{"compound": "tetragonal VFe4Al3", "space_group": "P4/mmm, tetragonal", "system": "neutral missing Al atom (site 1 of 2), 32 atoms/cell", "method": "PBEsol+DMFT", "long-time d-shell moment in the paramagnet (maximum over sites) [μ_B]": 1.051, "max. instantaneous d moment [μ_B]": 1.942}
{"compound": "BaVS3 (barium vanadium sulfide)", "system": "(110) slab, ~11 Å thick, outermost S replaced by Se", "method": "PBEsol+DMFT", "long-time d-shell moment in the paramagnet (maximum over sites) [μ_B]": 0.899, "max. instantaneous d moment [μ_B]": 1.899, "quasiparticle mass renormalization": 1.839}
{"compound": "cubic NbCo4Ni", "space_group": "F-43m, cubic", "system": "neutral missing Nb atom, 24 atoms/cell", "method": "PBEsol+DMFT", "long-time d-shell moment in the paramagnet (maximum over sites) [μ_B]": 0.707, "max. instantaneous d moment [μ_B]": 1.759}
{"compound": "cubic K2NiPbN6O12", "space_group": "Fm-3, cubic", "system": "Se substituting for N, site fraction 1/12", "method": "PBEsol+DMFT", "long-time d-shell moment in the paramagnet (maximum over sites) [μ_B]": 1.713, "max. instantaneous d moment [μ_B]": 1.811}
{"compound": "CoPdNi2", "space_group": "P4/mmm", "method": "PBEsol+DMFT", "long-time d-shell moment in the paramagnet (maximum over sites) [μ_B]": 1.416, "max. instantaneous d moment [μ_B]": 1.810, "quasiparticle mass renormalization": 3.084}
{"compound": "cubic FeAl (iron monoaluminide)", "space_group": "Pm-3m, cubic", "system": "Cu substituting for Fe, site fraction 1/16", "method": "PBEsol+DMFT", "long-time d-shell moment in the paramagnet (maximum over sites) [μ_B]": 1.561, "max. instantaneous d moment [μ_B]": 2.133}
{"compound": "tetragonal Ag20FeCu11", "space_group": "I4mm, tetragonal", "method": "PBEsol+DMFT", "long-time d-shell moment in the paramagnet (maximum over sites) [μ_B]": 2.598, "max. instantaneous d moment [μ_B]": 2.733}
{"compound": "cubic Fe3Si (triiron silicide)", "space_group": "Fm-3m, cubic", "method": "PBEsol+DMFT", "long-time d-shell moment in the paramagnet (maximum over sites) [μ_B]": 2.302, "max. instantaneous d moment [μ_B]": 2.579}
{"compound": "cubic TaCo2In", "space_group": "Fm-3m, cubic", "method": "PBEsol+DMFT", "long-time d-shell moment in the paramagnet (maximum over sites) [μ_B]": 0.567, "max. instantaneous d moment [μ_B]": 1.484}
{"compound": "trigonal SrRu2O6", "space_group": "P-31m, trigonal", "system": "Al substituting for O, doped with 16.7% aluminum", "method": "PBEsol+DMFT", "long-time d-shell moment in the paramagnet (maximum over sites) [μ_B]": 0.306, "max. instantaneous d moment [μ_B]": 1.614}
{"compound": "corundum-type Ti2O3", "space_group": "R-3c", "system": "Hf substituting for Ti, 1 in 16", "method": "PBEsol+DMFT", "long-time d-shell moment in the paramagnet (maximum over sites) [μ_B]": 0.226, "max. instantaneous d moment [μ_B]": 1.363}
{"compound": "orthorhombic Ca2Co2GeN", "space_group": "Immm, orthorhombic", "method": "PBEsol+DMFT", "long-time d-shell moment in the paramagnet (maximum over sites) [μ_B]": 0.238, "max. instantaneous d moment [μ_B]": 1.430, "quasiparticle mass renormalization": 1.455}